Computed values

Task: estimate the vdW-DF-cx result for ZrTa2Si2 in P4/mbm (remark: doubtful: it includes the strain energy of another functional's geometry).
Answer: formation energy per atom -0.68 eV per atom

Q: What does v2-sregTM give for CsRb₂TaSe₄ in I4̄2m?
A: The directional harmonic mean hole mass ⟨1/mh*⟩⁻¹ is 1.300 m0.